{"compound": "Zr2VMnGe2", "space_group": "No. 115", "method": "r²SCAN", "average volume per atom [A^3/atom]": 17.2}
{"compound": "La3Mg3Ni2Ga", "space_group": "No. 189", "method": "PBEsol", "shear elastic modulus [GPa]": 27, "Young modulus [GPa]": 69}
{"compound": "LiAg3Ta4O12", "space_group": "No. 161", "system": "neutral O-site vacancy", "method": "r²SCAN", "ΔM_tot per vacancy [Bohr magnetons]": 0.00}
{"compound": "NaLi4Mg4Zn5BeAl5Te20", "space_group": "No. 1", "method": "r²SCAN", "bulk modulus B_0 [GPa]": 37}
{"compound": "SnGeP4N8", "space_group": "Pc", "system": "Si on P's site", "method": "the study of a defect (r2SCAN+rVV10, against HSE06's band edges, with one trapped carrier's self-interaction removed)", "defect formation energy E_f (E_F at midgap, most favorable chemical potentials) [eV]": 0.38}
{"compound": "InAl2Sb3", "space_group": "No. 9", "method": "DD-r2SCANH with spin-orbit coupling", "DD-r²SCANH direct–fundamental gap difference E_g,dir − E_g [eV]": 0.00}
{"compound": "Hf12TlPbGe4C6", "space_group": "No. 38", "system": "spin-paired calculation", "method": "r²SCAN", "ρ [g cm⁻³]": 12.22, "cohesive energy [eV/atom]": 6.74, "D(E_F) [per eV per atom]": 0.33}
{"compound": "Th2Ge2SiTe", "space_group": "Ama2", "method": "r²SCAN", "ρ [g cm⁻³]": 8.38, "decomposition energy (negative if stable) [meV per atom]": 32, "cohesive energy [eV/atom]": 5.30, "D(E_F) [per eV per atom]": 0.26}
{"compound": "ZrVIr", "space_group": "No. 38", "system": "(120) surface plane", "method": "r²SCAN", "surface energy [J/m2]": 2.64}
{"compound": "Y3Cu4Si4", "space_group": "Pmmn", "system": "(001) surface", "method": "r²SCAN", "surface energy [J/m2]": 0.84}
{"compound": "hR24-tungsten triboride", "method": "r²SCAN", "γ (most stable face and termination) [J/m2]": 2.89, "work function Φ for the most stable facet and termination [eV]": 6.00}
{"compound": "GaAlIr2Te8", "space_group": "No. 10", "method": "r2SCAN+rVV10", "average volume per atom [A^3/atom]": 25.4}
{"compound": "Ga4As2O9", "space_group": "No. 26", "method": "HSE06", "calculated minimum vertical gap between the valence and conduction bands [eV]": 4.46, "calculated band gap with SOC [eV]": 4.45}
{"compound": "BaCdO2", "space_group": "No. 62", "system": "(001) surface plane", "method": "r²SCAN", "surface energy [J/m2]": 0.91}
{"compound": "Na5IO6", "space_group": "No. 12", "method": "r²SCAN", "ΔE_f [eV/atom]": -1.46}
{"compound": "PrPaO4", "space_group": "R-3m", "method": "r²SCAN", "ρ [g cm⁻³]": 8.65, "decomposition energy (negative if stable) [meV per atom]": -210}